## BaAg5 (space group F-43m)
DFT-PBEsol results
remark: without LO-TO splitting
ω_max(Γ): 208 cm^-1

## tetragonal ordered W0.5Mo0.5Pt2 (space group P4/mmm), uniaxially strained by +2.4% along [001], zero transverse strain
DFT-HSE06 results
remark: without LO-TO splitting
ω_max(Γ): 232 cm^-1